Computed values

WLiN2 (#194), no spin | r²SCAN | D_calc: 9.46 g/cm³ | cohesive energy: 5.47 eV/atom | D(E_F): 0.67 per eV per atom
Al2CaSi2 (#164), no spin | r²SCAN | shear modulus G: 47 GPa | Young's modulus: 114 GPa